Computed values

rev-vdW-DF2//r²SCAN+rVV10 run on amorphous HfO2 with 6.7 OH per 100 Å² of surface, reaction O-[C3H9Si]* + Y(MeCp)3 → O-Y(MeCp)2* + [C3H9Si]MeCp (Y(MeCp)3 = tris(methylcyclopentadienyl)yttrium) at a full inhibitor layer of (dimethylamino)trimethylsilane (bound by SiMe3(NMe2) + H* → SiC3H9* + C2H7N; 2.5 per nm²), 1.19 nm² cell (remark: not checked against measurements; from a constrained structure, not a true saddle; one patch of a glass that a learned potential made) finished: apparent activation energy relative to the separated reactants = 3.05 eV, activation barrier relative to the adsorbed state = 3.81 eV
transition-state theory on r²SCAN+rVV10 run on pristine (100) surface of TiN, bis(ethylcyclopentadienyl)ruthenium adsorbed on a full inhibitor layer of imidazole (bound by imidazole → C3H3N2* + ½ H2; 3.9 per nm²), 1.78 nm² cell, gas at 10 Pa (remark: not checked against measurements; with estimated vibrations) finished: common logarithm of the fraction of sites occupied by the intact molecule at equilibrium at 250 °C, disregarding reactions = -6.6